First-principles data

## TaMo2MnRu2 (I4/mmm)
DFT-PBEsol results
density of states within about 0.4 eV of the Fermi level: 1.080 states/eV per atom
shear modulus (Hill average): 73.08 GPa
Young's modulus (Hill average): 201.7 GPa
Poisson's ratio (Hill average): 0.380
longitudinal speed of sound in a polycrystal: 5.565 km/s
transverse speed of sound in a polycrystal: 2.447 km/s